formula  symmetry  case  theory  remark  result
Zr$_{4}$SSe$_{7}$  -  atomically thin sheet  WC  -  ionization potential (IP) 5.71 eV
LaYAl2O6  I-42m  -3.6% biaxial strain in the (001) plane  HSE06@PBE  -  theoretical lowest direct bandgap 5.040 eV
orthorhombic HfFeSi  Pnma, no. 62  -  DFT-PBE  -  magnetization M 0.00 μB per atom
monoclinic Sn$_{3}$Ge$_{5}$  Pm, no. 6  pressurized to 0.5 GPa  DFT (r2SCAN)  -  cell volume per atom 27.0 Å³ per atom
cubic Lu$_{4}$Bi$_{3}$P  Pm$\bar{3}$m, no. 221  in the Lu$_{4}$Sb$_{3}$P lattice  DFT-PBE  doubtful  bulk modulus K 78 GPa
TiZrGe2O8  I-4m2  -  DFT-PBEsol  -  cell volume per atom 11.1 Å³ per atom
NiSnO3  R3c  -  mBJ  -  maximum local spin moment 1.775 μB
NiWO4  P2/c  +1.5% uniaxial strain along [001]  DFT-PBEsol  -  electron band mass 0.82 m_0